ZrCo3Rh4 in I4/mmm / DFT-r2SCAN / rigidity modulus 72 GPa / elastic modulus 194 GPa
CuMoO3 in R-3m / r2SCAN+U+rVV10 / rigidity modulus 24 GPa / elastic modulus 55 GPa
Ca2Pd2Te in R-3m / DFT-r2SCAN / rigidity modulus 25 GPa / elastic modulus 65 GPa
CaCdSnGeTe4 in Pmmm / r2SCAN+rVV10 / rigidity modulus 28 GPa / elastic modulus 70 GPa
MgZn3O4 in I4/mmm / DFT-r2SCAN / rigidity modulus 87 GPa / elastic modulus 226 GPa
Co8Sn in I4/mmm / DFT-r2SCAN / rigidity modulus 84 GPa / elastic modulus 219 GPa
VCrRh2 in I4/mmm / DFT-r2SCAN / rigidity modulus 90 GPa / elastic modulus 235 GPa
SrPbLa2Ni2Ru2O12 in P-1 / DFT-r2SCAN / rigidity modulus 50 GPa / elastic modulus 137 GPa
La2NiAl7 in I4_1md / DFT-r2SCAN / rigidity modulus 52 GPa / elastic modulus 129 GPa
Ba2Fe3RuGe4 in C2 / DFT-r2SCAN / rigidity modulus 23 GPa / elastic modulus 61 GPa
LiTi2Co2Rh4Sn3 in P-3m1 / DFT-r2SCAN / rigidity modulus 76 GPa / elastic modulus 199 GPa
MoO in P-4m2 / r2SCAN+U / rigidity modulus 88 GPa / elastic modulus 224 GPa